compound & space group & theory & formation energy [eV atom⁻¹] \\
\hline
Zn2Ta2NF11 & #5 & HSE06 & -2.8 \\
KCa6O6(O2) & #14 & r2SCAN+U & -2.8 \\